Ta2VC3 (Immm, #71) | DFT-PBE | N(E) within ~0.2 eV of E_F 0.445 states/eV per atom
L10 AuCu (P4/mmm, #123) | DFT (LDA) | N(E) within ~0.2 eV of E_F 0.267 states/eV per atom
WNbCo6 (P4/mmm, #123), biaxial ε_∥ = +3.6%, (001) plane | DFT-r2SCAN | N(E) within ~0.2 eV of E_F 0.933 states/eV per atom | strain energy E_s 36.86 meV/atom | average in-plane normal stress (+ tensile, − compressive) 13.43 GPa
RuIr (P-6m2, #187), biaxial ε_∥ = -1.2%, (0001) plane | DFT-PBEsol | N(E) within ~0.2 eV of E_F 0.914 states/eV per atom | average Fermi velocity 5.389 10⁵ m/s | average in-plane normal stress (+ tensile, − compressive) -9.490 GPa